Computed values

Crystal; Space group; Case; Method; Remark; Result
initially bare Si(100), with buckled dimers (p(2×2)), then modified (added HBr: 6.8 per nm²); -; recoil ejection of SiHBr2 from the surface, kick along the outward normal to the group SiHBr2 as a whole, which has 1 Si-Si bond to the surface and whose Si lies 1.29 Å below the highest atom, 1.18 nm² cell at 0 K; r²SCAN+rVV10 on r²SCAN geometries; the same calculation in r2SCAN missed its lab check on differences between elements' cohesive energies; energy cost of removing a neutral SiHBr2 group with both fragment and surface held rigid 3.07 eV
amorphous In-Ga-Zn-O (In:Ga:Zn = 1:1:2); -; "O atom (bonded to 3 In and 1 Zn; 2.66 Å from the defect) at an O vacancy holding one H (charge +1; as H on metal; the missing O was bonded to 1 In, 1 Ga and 2 Zn; nearest metals Ga at 1.8 Å, Zn at 2.2 Å, In at 2.5 Å, Zn at 2.9 Å and Ga at 3.2 Å)"; r2SCAN; "such values missed their lab check; a learned potential made the glass; the sign means little, as η is near 1"; "C_Q (e²qQ/h) of ¹⁷O 1.68 MHz; quadrupolar asymmetry parameter ηQ 0.97"
a single W adatom on Nb(100); -; -; transition-state theory on RPBE with r²SCAN+rVV10's prefactor; "the same calculation in r2SCAN+rVV10 missed its lab check on barriers; the prefactor is assumed, and may be tenfold off"; "exchange rate per path with a surface atom at 25 °C 9.3e-20 s⁻¹; exchange rate per path with a surface atom at 100 °C 2e-13 s⁻¹; exchange rate per path with a surface atom at 250 °C 3.5e-06 s⁻¹; exchange rate per path with a surface atom at 400 °C 0.035 s⁻¹"
short-circuited NiAl/PbZr0.5Ti0.5O3/NiAl (001) heterostructure with Ni-terminated NiAl and with PbZr0.5Ti0.5O3 in the tetragonal P4mm phase; -; 17 cation planes thick, ending in (Zr,Ti)O2, ordered alloy, CsCl-type NiAl strained to fit the film, abrupt single-domain model; PBEsol on r²SCAN+rVV10 geometries; "the same calculation in HSE06 missed its lab check; carriers spilled into the film in r2SCAN+rVV10, so barriers and fields reflect a pinned band edge, not the interface"; "EC − EF at the interface that the polarisation points away from 1.07 eV; conduction-band offset from the electrode Fermi level (P toward the interface) -0.17 eV; EF − EV at the interface that the polarisation points away from 1.35 eV; hole Schottky barrier height with polarization pointing toward the interface 2.58 eV"
reaction Pt(CH3)2(CO)2* + H* → Pt(CH3)(CO)2* + CH4* on Si-terminated PtSi(011) (axes b < a < c) precovered with 2.5 H per nm²; -; slab area 1.58 × 10⁻¹⁴ cm² per cell; harmonic transition-state theory on RPBE//rev-vdW-DF2; "it may split as it lands; may be too fast, as any rise to the separated fragments isn't counted"; "log10 of the forward rate constant in s⁻¹ at 200 °C, per site at unit coverages -0.6; log10 of the forward rate constant in s⁻¹ at 300 °C, per site at unit coverages 1.8; log10 of the forward rate constant in s⁻¹ at 400 °C, per site at unit coverages 3.5"
diamond:Ge (Fd-3m host, 0.781% Ge occupancy of the C sites, 1.4×10²¹ dopants per cm³); -; periodic charge-neutral doping, pristine r2SCAN lattice constants, SOC not included; HSE06 on r²SCAN geometries; not checked against measurements; rms electron–impurity matrix element times supercell volume at momentum transfer 0.88 Å⁻¹, 0.00 eV from the band edge 14 eV Å³
ZrSiO4 in non-crystalline form; -; reaction Si-O + NH3 → Si-NH2 + H-O of one molecule with one Si-O bond, at a typical Si–O–Si linkage of 120°, breaking bond 1.64 Å, target Si bonded to 4 O, leaving O to 2 Si; transition-state theory on r²SCAN+rVV10; "not checked against measurements; a learned potential made the glass; other bonds change too; the highest of 2 saddles; includes the molecule's move from another atom, where it may react more easily; no tunnelling or back reaction"; "log10 prefactor (s⁻¹, incl. ZPE term, 25 °C) 14.3; log10 prefactor (s⁻¹, incl. ZPE term, 400 °C) 13.4; log10 prefactor (s⁻¹, incl. ZPE term, 900 °C) 13.2"
reaction Al(iPr-amd)(CH3)2* → Al(iPr-amd)(CH3)* + CH3* on Al-terminated NiAl(100); -; iPr-amd: N,N'-diisopropylacetamidinate; r²SCAN+rVV10//rev-vdW-DF2; this method puts whole depositions too far uphill; surface reaction energy ΔE, each adsorbate in its own cell -0.77 eV
reaction Pt(MeCp)(CH3)3(g) + 26 H2O2(g) → Pt(s) + 9 CO2(g) + 34 H2O(g); -; -; ωB97M(2) with measured sublimation enthalpies; the same calculation in ωB97M-V missed its lab check; enthalpy of reaction at 298 K -87.24 eV
bilayer of GaSe-type Ga2SSe (Se-Ga-Ga-S from the bottom) on GaSe in AbbA CbbC stacking; -; stacking listed bottom to top, anions in uppercase, layers strained to a common in-plane lattice constant; rev-vdW-DF2; "not checked against measurements; sensitive to the choice of valence shells"; "energy relative to AbbA BaaB stacking -0.32 meV per unit cell; vdW gap d_vdW (atomic plane to atomic plane) 3.207 Å"
ordered Hf0.5Zr0.5O2; No. 7; complex formed by a lanthanum substitutional on zirconium and an yttrium substitutional on zirconium, polar orthorhombic phase, Hf and Zr in alternate (001) planes, charge -1, spin 1/2, about C1 symmetry, nucleus: O with 1 Zr at 2.12 Å, 2 Hf at 2.13 to 2.24 Å and 1 La at 2.44 Å, 4.64 Å from the atom with the most spin; HSE06; this charge is never the stable one; PAW-sphere p spin population of the atom 0.015 electrons
amorphous SiO2 surface with 4.1 OH groups per square nanometer; -; "reaction O-H* + O-SnI3* → (O)2SnI2* + HI (later ligand exchange; following O-H* + SnI4 → O-SnI3* + HI; the grafted Sn is bonded to one O of the surface), simulation box cross-sectional area: 1.45 nm2"; rev-vdW-DF2//r²SCAN+rVV10; "not checked against measurements; one patch of a glass that a learned potential made"; "energy of the separated products relative to the initial state 1.42 eV; ΔE to the adsorbed products (before desorption) 1.08 eV; energy of desorption of the volatile reaction product 0.34 eV"
a free-standing (110) film of 6 cation layers cut from rutile (P42/mnm) SnO2; -; 2×1 cell, bare, doped with 2 In for Sn and 1 O vacancy per 43 Å² cell, dopants in the second cation layer; r²SCAN+rVV10; not checked against measurements; "⟨ECoN⟩ of In 4.95; mean In–ligand bond length 2.082 Å; average net Bader charge per In atom 1.94 e; shortest In–In distance 3.54 Å; min. V_O–In spacing 2.14 Å; average change in bond vectors far from the dopants 0.01 Å"
wurtzite AlN; P63mc; Ge on Al's site next to Li on Al's site, charge +1, spin 1, about C1 symmetry, nucleus: Al with 4 N at 1.86 to 1.89 Å, 1.89 Å from the atom with the most spin; PBEsol on HSE06 geometries; "the ground state is unsure; the sign means little, as η is near 1"; ²⁷Al CQ 3.18 MHz
3C-SiC(001) (2×1), H-covered apart from the site; -; reaction AlCl3(g) → AlCl2* + Cl* (dissociative adsorption) at the two atoms of one dimer (bare Si and bare Si), slab model with a 1.52 nm² lateral cell; RPBE//r²SCAN+rVV10; "r2SCAN+rVV10 missed its lab check on barriers; a higher saddle may lie on the way; the saddle covers only a later part of the step"; "barrier height with respect to the start of the path 0.01 eV; energy of the transition state above the separated reactants -1.69 eV"
IGZO (InGaZnO4); No. 10; complex formed by a magnesium substitutional on zinc and fluorine in an interstitial position, cation-ordered structure, total magnetic moment 2 μB for q = +1 and 1 μB for q = 0, metastable configuration at q = 0; DD-r²SCAN; "the same atoms are lower as another defect; the spin is unsure; from an extrapolated curve; such barriers missed their lab check, and real ones can be far lower"; "classical barrier to electron trapping by the defect in charge state +1, from configuration-coordinate curves 0.48 eV; Marcus barrier for electron capture in charge state +1 0.55 eV; classical hole trapping barrier from configuration-coordinate potential energy curves, defect charge 0 before capture 0.01 eV; Marcus-theory energy barrier to hole capture, initial charge 0 0.01 eV"